First-principles data

Crystal  Space group  Method  Remark  Heat of formation [eV per atom]
Mn4Co3Pt  #123  HSE  doubtful: it includes the strain energy of another functional's geometry  -0.13
Y2ScAlO6  #12  GGA-PBEsol  -  -3.47
SnSTe  #187  PET-OMat-S (machine-learned potential)  doubtful: it includes the strain energy of another functional's geometry  0.02
Co7Cu  Fm-3m  BEEF-vdW  -  0.08
TaCoNi2Al4  #123  r²SCAN  -  -0.44
Al2SeS  Cm  r²SCAN+D3(BJ)  -  -0.87
MgZn3TeSe3  Cm  PET-OMAD-S (machine-learned potential)  -  -0.70
MoIrNi  #11  SevenNet-l3i5 (machine-learned potential)  doubtful: it relaxed to a cell whose proportions differ from the given one's by over 8%  -0.22
Ta4V3CrFe4  #10  PET-OMat-S (machine-learned potential)  -  -0.21
Co2PdPtNi8  #12  MACE-MPA-0 (machine-learned potential)  -  0.00
Cu2CdPbTe4  I-42m  r²SCAN  -  -0.24
Zr2OF5  #139  r²SCAN  -  -3.77